1. cubic BeTe (beryllium telluride) (F4̄3m), under [100] uniaxial tensile stress: r2SCAN energy relative to the unstrained structure at 15% tensile strain 127.3 meV atom⁻¹, energy relative to the unstrained structure at 17.5% tensile strain 171.9 meV atom⁻¹, energy relative to the unstrained structure at 20% tensile strain 222.4 meV atom⁻¹, energy relative to the unstrained structure at 22.5% tensile strain 278.3 meV atom⁻¹, energy relative to the unstrained structure at 25% tensile strain 339.3 meV atom⁻¹, energy relative to the unstrained structure at 27.5% tensile strain 404.8 meV atom⁻¹
2. F⁻-assisted Si–Ge bond oxidation by H₂O₂ in water for the SiH₂(OH)-GeH₃ cluster model of SiGe, 1 mol dm⁻³ preassociated etchant, 3 further water molecules treated explicitly, oxidation in more than one elementary step: r2SCAN-D4/SMD//B3LYP-D4 (remark: this method missed its lab check; the change with temperature is unreliable; ωB97M-V's barriers for Ge and SiGe are far above those from measured etch rates) log10 of the Eyring rate constant per bond (s⁻¹) at 80 °C and 1 M preassociated etchant 5.3
3. rutile TiO2 (P42/mnm), vanadium (V, which isn't a vacancy) on Ti's site, net spin 0 μB at charge +1 and 1 μB at charge 0: DD-r2SCAN (remark: depends on the cell's size; such values missed their lab check) energy released on relaxing charge state +1 from the equilibrium geometry of charge state 0 to its own 1.13 eV, S (q = +1, from the q = 0 geometry) 28, ħΩ (charge +1, +1/0 configuration coordinate) 34 meV, energy released on relaxing charge state 0 from the equilibrium geometry of charge state +1 to its own 1.32 eV, S (q = 0, from the q = +1 geometry) 40, ħΩ (charge 0, +1/0 configuration coordinate) 29 meV
4. HI* → H* + I* on CO-precovered Rh(111) (9.9 CO/nm²), periodic surface cell of 1.01 square nanometres: rev-vdW-DF2 (remark: this method missed its lab check on clean surfaces' barriers) reverse activation energy relative to the separately adsorbed products 1.57 eV